Zn2P2S6 [C2/m, No. 12]
functional: DFT (r2SCAN)
heat of formation: -0.52 eV per atom

CoCrO5P [Pnma, No. 62]
functional: r2SCAN+U
heat of formation: -2.22 eV per atom